{"formula": "CaSn(CO3)2", "sg": "P21/c", "xc": "r2SCAN", "density ρ [g/cm^3]": 3.31, "energy relative to competing phases [meV atom⁻¹]": 92, "atomization energy per atom [eV atom⁻¹]": 5.65}
{"formula": "Hf2SnO6", "sg": "P21/c", "xc": "r2SCAN+rVV10", "density ρ [g/cm^3]": 9.10, "energy relative to competing phases [meV atom⁻¹]": 30, "atomization energy per atom [eV atom⁻¹]": 6.97}
{"formula": "Sr₆Nb₄O₁₅", "sg": "C2/c", "xc": "r2SCAN", "density ρ [g/cm^3]": 5.46, "atomization energy per atom [eV atom⁻¹]": 6.28, "electronic DOS g(EF) [per eV per atom]": 0.146}
{"formula": "MgSnO", "sg": "Pmma", "xc": "r2SCAN+rVV10", "density ρ [g/cm^3]": 4.94, "energy relative to competing phases [meV atom⁻¹]": 103, "atomization energy per atom [eV atom⁻¹]": 4.62, "electronic DOS g(EF) [per eV per atom]": 0.07}
{"formula": "TlAgRhMo₂O₃(PO₄)₃", "sg": "P2₁/m", "xc": "r2SCAN+U", "density ρ [g/cm^3]": 5.10, "energy relative to competing phases [meV atom⁻¹]": 54}
{"formula": "MgIn₂Ga", "sg": "P4/mmm", "xc": "r2SCAN", "density ρ [g/cm^3]": 6.04, "energy relative to competing phases [meV atom⁻¹]": 74, "atomization energy per atom [eV atom⁻¹]": 2.37, "electronic DOS g(EF) [per eV per atom]": 0.33}
{"formula": "GaReI₆", "sg": "P-1", "xc": "r2SCAN+rVV10", "density ρ [g/cm^3]": 5.25, "energy relative to competing phases [meV atom⁻¹]": 69, "atomization energy per atom [eV atom⁻¹]": 2.71}
{"formula": "GeSi₂O₂", "sg": "C2", "xc": "r2SCAN", "density ρ [g/cm^3]": 3.11, "energy relative to competing phases [meV atom⁻¹]": 69, "atomization energy per atom [eV atom⁻¹]": 5.52}
{"formula": "CrSeI", "sg": "Pmmn", "xc": "r2SCAN+rVV10", "density ρ [g/cm^3]": 5.21, "energy relative to competing phases [meV atom⁻¹]": 5, "atomization energy per atom [eV atom⁻¹]": 3.38}
{"formula": "Sn₂TaO₆", "sg": "P-31c", "xc": "r2SCAN+rVV10", "density ρ [g/cm^3]": 7.58, "energy relative to competing phases [meV atom⁻¹]": 220, "atomization energy per atom [eV atom⁻¹]": 5.75, "electronic DOS g(EF) [per eV per atom]": 0.30}
{"formula": "BaCoPd₄", "sg": "P-6m2", "xc": "PBEsol", "density ρ [g/cm^3]": 9.48, "energy relative to competing phases [meV atom⁻¹]": 162, "electronic DOS g(EF) [per eV per atom]": 1.14}
{"formula": "Ni₃IrO₅", "sg": "P-1", "xc": "r2SCAN+U", "density ρ [g/cm^3]": 8.08, "energy relative to competing phases [meV atom⁻¹]": 154}
{"formula": "Zn2SiO4", "sg": "I-42d", "xc": "PBEsol", "density ρ [g/cm^3]": 4.67, "energy relative to competing phases [meV atom⁻¹]": 15, "experimental value": "Zn2SiO4 (willemite, R-3): density = 4 g/cm³ (specific gravity of mineral)"}
{"formula": "Ba₃Sc₂P₄", "sg": "C2/c", "xc": "r2SCAN", "density ρ [g/cm^3]": 3.95, "energy relative to competing phases [meV atom⁻¹]": 44, "atomization energy per atom [eV atom⁻¹]": 4.49}
{"formula": "Y₃B", "sg": "Pmma", "xc": "r2SCAN", "density ρ [g/cm^3]": 4.45, "energy relative to competing phases [meV atom⁻¹]": 24, "atomization energy per atom [eV atom⁻¹]": 4.85, "electronic DOS g(EF) [per eV per atom]": 0.68}
{"formula": "Rb₂Se₂O₇", "sg": "P1", "xc": "r2SCAN", "density ρ [g/cm^3]": 3.51, "energy relative to competing phases [meV atom⁻¹]": 19, "atomization energy per atom [eV atom⁻¹]": 3.59}
{"formula": "ordered Cs₀.₁₂₅Rb₀.₈₇₅Au", "sg": "R-3m", "xc": "r2SCAN", "density ρ [g/cm^3]": 5.59, "energy relative to competing phases [meV atom⁻¹]": 73, "atomization energy per atom [eV atom⁻¹]": 2.33}
{"formula": "ZnAl₂Si₂", "sg": "P-3m1", "xc": "r2SCAN", "density ρ [g/cm^3]": 3.26, "energy relative to competing phases [meV atom⁻¹]": 199, "atomization energy per atom [eV atom⁻¹]": 3.40, "electronic DOS g(EF) [per eV per atom]": 0.22}
{"formula": "Mn4GaGe", "sg": "P2/m", "xc": "r2SCAN", "density ρ [g/cm^3]": 6.95, "energy relative to competing phases [meV atom⁻¹]": 35, "atomization energy per atom [eV atom⁻¹]": 3.43, "electronic DOS g(EF) [per eV per atom]": 0.56}
{"formula": "Ta₃V", "sg": "Pm", "case": "no spin", "xc": "r2SCAN", "density ρ [g/cm^3]": 14.38, "atomization energy per atom [eV atom⁻¹]": 7.16, "electronic DOS g(EF) [per eV per atom]": 0.777}
{"formula": "NiCr₂ZrO₆", "sg": "P2/c", "xc": "r2SCAN+U", "density ρ [g/cm^3]": 5.77, "energy relative to competing phases [meV atom⁻¹]": 45}
{"formula": "CuO2", "sg": "C2/c", "xc": "r2SCAN+U", "density ρ [g/cm^3]": 5.22, "energy relative to competing phases [meV atom⁻¹]": 189}
{"formula": "MgNb", "sg": "P21/m", "xc": "r2SCAN", "density ρ [g/cm^3]": 4.76, "energy relative to competing phases [meV atom⁻¹]": 32, "atomization energy per atom [eV atom⁻¹]": 4.04, "electronic DOS g(EF) [per eV per atom]": 0.84}
{"formula": "Mo₂N", "sg": "P6₃/mmc", "xc": "r2SCAN+rVV10", "density ρ [g/cm^3]": 9.54, "atomization energy per atom [eV atom⁻¹]": 6.00, "electronic DOS g(EF) [per eV per atom]": 0.799, "experimental value": "Mo2N (phase not stated): density = 9.46 g/cm³"}